Simulation summary

Cu<sub>2</sub>ZrHfSi<sub>4</sub> in No. 99 was studied in r2SCAN meta-GGA, where its mean Bader charge (Hf) equals 1.53 e, its mean Bader charge (Zr) equals 1.49 e, its mean Bader charge (Cu) equals -0.28 e and its mean Bader charge (Si) equals -0.62 e.
Nb<sub>4</sub>SiC<sub>2</sub>S in No. 187 was studied in r2SCAN meta-GGA, where its mean Bader charge (Nb) equals 1.48 e, its mean Bader charge (Si) equals -0.92 e, its mean Bader charge (C) equals -1.86 e and its mean Bader charge (S) equals -1.26 e.
CuAu3In in Pmmn was studied in r2SCAN meta-GGA, where its mean Bader charge (Cu) equals 0.36 e, its mean Bader charge (Au) equals -0.40 e and its mean Bader charge (In) equals 0.83 e.
W8Mo in I4/mmm was studied in r2SCAN meta-GGA, where its mean Bader charge (W) equals -0.02 e and its mean Bader charge (Mo) equals 0.13 e.
Rh<sub>2</sub>LaO<sub>6</sub> in No. 162 was studied in r2SCAN meta-GGA, where its mean Bader charge (La) equals 2.29 e, its mean Bader charge (Rh) equals 1.75 e and its mean Bader charge (O) equals -0.96 e.
ZrTl<sub>2</sub>I<sub>4</sub>Cl<sub>2</sub> in No. 12 was studied in r2SCAN+rVV10, where its mean Bader charge (Tl) equals 0.70 e, its mean Bader charge (Zr) equals 2.19 e, its mean Bader charge (I) equals -0.56 e and its mean Bader charge (Cl) equals -0.69 e.
hexagonal barium difluoride was studied in r2SCAN meta-GGA, where its mean Bader charge (Ba) equals 1.71 e and its mean Bader charge (F) equals -0.85 e.
palmierite (lead potassium sulfate) was studied in r2SCAN meta-GGA, where its mean Bader charge (K) equals 0.89 e, its mean Bader charge (Pb) equals 1.58 e, its mean Bader charge (S) equals 4.06 e and its mean Bader charge (O) equals -1.43 e.
Within r2SCAN meta-GGA, Cu<sub>2</sub>MgCa<sub>2</sub> in No. 15 is found to have a mean Bader charge (Ca) of 1.30 e, a mean Bader charge (Mg) of 0.82 e and a mean Bader charge (Cu) of -1.71 e.
Within r2SCAN meta-GGA, InLiRb<sub>2</sub>F<sub>6</sub> in No. 225 is found to have a mean Bader charge (Rb) of 0.90 e, a mean Bader charge (Li) of 0.93 e, a mean Bader charge (In) of 2.16 e and a mean Bader charge (F) of -0.82 e.
HgGeSe in No. 12 was studied in r2SCAN+rVV10, where its mean Bader charge (Hg) equals 0.01 e, its mean Bader charge (Ge) equals 0.64 e and its mean Bader charge (Se) equals -0.65 e.
Within r2SCAN meta-GGA, Na<sub>2</sub>CuAsO<sub>7</sub>C in No. 11 is found to have a mean Bader charge (Na) of 0.90 e, a mean Bader charge (Cu) of 1.46 e, a mean Bader charge (C) of 2.40 e, a mean Bader charge (As) of 2.82 e and a mean Bader charge (O) of -1.21 e.
Within r2SCAN meta-GGA, CsPa2F11 in Ibam is found to have a mean Bader charge (Cs) of 0.97 e, a mean Bader charge (Pa) of 3.30 e and a mean Bader charge (F) of -0.69 e.
Pt<sub>5</sub>MnMg<sub>4</sub> in No. 123 was studied in r2SCAN meta-GGA, where its mean Bader charge (Mg) equals 1.62 e, its mean Bader charge (Mn) equals 1.00 e and its mean Bader charge (Pt) equals -1.50 e.
NbFeSn2 in I4mm was studied in r2SCAN meta-GGA, where its mean Bader charge (Nb) equals 0.67 e, its mean Bader charge (Fe) equals -0.34 e and its mean Bader charge (Sn) equals -0.17 e.
Pt<sub>3</sub>Y<sub>8</sub>Se<sub>4</sub>S in No. 166 was studied in r2SCAN meta-GGA, where its mean Bader charge (Y) equals 1.80 e, its mean Bader charge (Pt) equals -2.26 e, its mean Bader charge (Se) equals -1.50 e and its mean Bader charge (S) equals -1.58 e.
Within r2SCAN+rVV10, Y<sub>5</sub>AsTe<sub>5</sub> in No. 12 is found to have a mean Bader charge (Y) of 1.76 e, a mean Bader charge (As) of -2.00 e and a mean Bader charge (Te) of -1.36 e.
Within r2SCAN meta-GGA, Sn<sub>3</sub>ZnNi<sub>12</sub> in No. 123 is found to have a mean Bader charge (Ni) of -0.17 e, a mean Bader charge (Zn) of 0.31 e and a mean Bader charge (Sn) of 0.58 e.
Within r2SCAN meta-GGA, Sn<sub>2</sub>Ag<sub>6</sub>Mg in No. 136 is found to have a mean Bader charge (Mg) of 1.57 e, a mean Bader charge (Ag) of -0.22 e and a mean Bader charge (Sn) of -0.12 e.
Within r2SCAN+rVV10, PtHBr in Ama2 is found to have a mean Bader charge (Pt) of 0.24 e, a mean Bader charge (H) of 0.01 e and a mean Bader charge (Br) of -0.25 e.
Within r2SCAN+rVV10, C<sub>7</sub>H<sub>8</sub>O<sub>3</sub> in No. 2 is found to have a mean Bader charge (C) of 0.37 e, a mean Bader charge (H) of 0.13 e and a mean Bader charge (O) of -1.21 e.
NpBaKS<sub>4</sub> in No. 107 was studied in r2SCAN+rVV10, where its mean Bader charge (K) equals 0.85 e, its mean Bader charge (Ba) equals 1.54 e, its mean Bader charge (Np) equals 2.01 e and its mean Bader charge (S) equals -1.10 e.
Al<sub>6</sub>Ni in No. 63 was studied in r2SCAN meta-GGA, where its mean Bader charge (Ni) equals -3.49 e and its mean Bader charge (Al) equals 0.58 e.
In<sub>2</sub>Pt<sub>8</sub>P in No. 123 was studied in r2SCAN meta-GGA, where its mean Bader charge (Pt) equals -0.33 e, its mean Bader charge (In) equals 1.16 e and its mean Bader charge (P) equals 0.32 e.